{"formula": "methylated a-SiO₂ representing SiOCH, with surface densities of 2.8 nm⁻² for Si-CH₃ and 1.4 nm⁻² for OH", "case": "hydridodimethylaluminium adsorbed, A = 1.45 nm² per cell", "xc": "optB88-vdW//r2SCAN+rVV10", "remark": "not checked against measurements; one patch of a glass that a learned potential made; the slab may have a lower form", "molecular adsorption energy (negative if bound) [eV]": -1.14}